Simulation summary

Q: What does HISS give for interstitial H near the interface of Al2O3 on cation-terminated In0.5Ga0.5As(001) (0.4 Å into the amorphous Al2O3 from interface 1, the upper cation-terminated (001) face of In0.5Ga0.5As against Al2O3, bonded to 1 O at charge +1, bonded to 1 In at charge -1) (remark: one site in one model; one charge is only metastable; includes a wider rearrangement of the stack; the H stays a proton, with its electrons on the stack's own atoms; not converged with the cell's size; a charge may be bound only by the small cell; the same calculation in HSE06 missed its lab check)?
A: The trap energy ET − EV for the 0/-1 transition, with respect to the In0.5Ga0.5As valence band is 0.94 eV.